First-principles data

compound  space group  method  magnetic moment per atom [μB per atom]
YIn4GaN6  #26  r²SCAN  0.0
Cu6Ge2HI6Br  #156  HSE06+D3  0.0
GaVO4  #148  r2SCAN+rVV10  0.0
Mg2ScAsSe2  #156  r2SCAN+rVV10  0.0
Lu2ScGaO6  P21/c  r²SCAN  0.0
K2TaSbO6  #146  r²SCAN  0.0
LuMgCrO4  #74  r²SCAN  0.0
LiZr3TaN6  #43  r²SCAN  0.0
BaRh3Ge2  #191  r²SCAN  0.0
CsLaZnTe3  #63  r²SCAN  0.0
KGaS2  #15  r2SCAN+rVV10  0.0
Ga4OSe4  #10  r²SCAN  0.0